Calculated properties

With HSE06 ΔSCF, we obtain for a Si atom (bonded to 3 O at 1.61 to 1.65 Å and 1 Si at 2.56 Å; 1.3 Å from the defect's centre; 1.5 Å into the amorphous SiO2 from the interface) at an O vacancy (charge 0; 0.2 Å into the amorphous SiO2 from the interface) in a stack of SiO2 on (001) silicon (model 2) (remark: atoms' shifts narrowly missed their lab check; one small model of the interface; the frozen core made Si's shifts 12% too large in test molecules) a core-level Si 2p binding-energy shift (relative to the same atom without the defect) of -0.85 eV.